According to r2SCAN+rVV10, MoO2Cl2 adsorbed on a full inhibitor layer of 1,2,4-triazole (bound by triazole → C2H2N3* + ½ H2; 5.6 per nm²), less one molecule per cell, on bare TiN(100) (1.78 nm² cell) has a shortest adsorbate–surface Cl–Ti distance (Cl of the adsorbate, Ti of the surface) of 2.45 Å, a nearest-neighbor distance from the molecule's Mo to inhibitor N of 2.17 Å, a shortest adsorbate–surface O–Ti distance (O of the adsorbate, Ti of the surface) of 1.87 Å, a vertical position of the precursor's Mo atom relative to the topmost non-hydrogen atom of the unperturbed layer, positive above of -0.4 Å and a net Bader charge on the adsorbed molecule of -0.68 e.

According to r2SCAN+rVV10, HfCl4 adsorbed on a full inhibitor layer of bis(dimethylamino)dimethylsilane (bound by SiMe2(NMe2)2 → SiC4H12N* + C2H6N*; 1.3 per nm²), less one molecule per cell, on clean TiSi₂(001) with the C54 structure (A = 1.57 nm² per cell) (remark: the slab has a lower form) has a shortest adsorbate–surface Cl–Ti distance (Cl of the adsorbate, Ti of the surface) of 2.44 Å, a shortest adsorbate–surface Hf–Si distance (Hf of the adsorbate, Si of the surface) of 2.62 Å, a vertical position of the precursor's Hf atom relative to the topmost non-hydrogen atom of the unperturbed layer, positive above of -1.2 Å and a net Bader charge on the adsorbed molecule of -0.91 e.

According to r2SCAN+rVV10, HfCl4 adsorbed on a full inhibitor layer of butanethiol (bound by BuSH + OH* → C4H9S* + H2O; 2.7 per nm²) on a-TiO₂ with a surface OH coverage of 4.1 per nm² (A = 1.46 nm² per cell) (remark: one patch of a glass that a learned potential made) has a shortest adsorbate–surface Cl–Ti distance (Cl of the adsorbate, Ti of the surface) of 2.58 Å, a nearest-neighbor distance from the molecule's Hf to inhibitor S of 2.67 Å, a shortest adsorbate–surface Hf–O distance (Hf of the adsorbate, O of the surface) of 2.18 Å, a vertical position of the precursor's Hf atom relative to the topmost non-hydrogen atom of the unperturbed layer, positive above of -2.8 Å and a net Bader charge on the adsorbed molecule of -0.11 e.